1. Bi2PrO4Br in P4/mmm, hole-type charge carriers: DFT-HSE06 S (300 K, doping 1e+18 cm⁻³) 567 uV/K, S (300 K, doping 1e+19 cm⁻³) 370 uV/K, S (300 K, doping 1e+20 cm⁻³) 184 uV/K, S (300 K, doping 1e+21 cm⁻³) 65 uV/K